Calculated properties

compound	space group	case	method	remark	result
ordered CuCoCl3I0.5Br0.5	P1, triclinic	-	LDA	-	magnetic moment 0.66 Bohr magnetons per atom
In6As5Sb	C2	neutral In-on-As antisite (site 4 of 5), 36-atom cell, from the pure elements	SevenNet-l3i5 (machine-learned potential)	-	defect formation energy 1.37 eV
ordered Zr0.5Ti0.5CoNiZn	P-4m2, tetragonal	-	PBEsol	-	atomic volume 12.6 Å^3/atom
ordered Ta2W0.5Mo2.5(110)	P4/mmm, tetragonal	9.0 Å thick	optPBE-vdW	doubtful: it includes the strain energy of another functional's geometry	surface energy 2.83 J m⁻²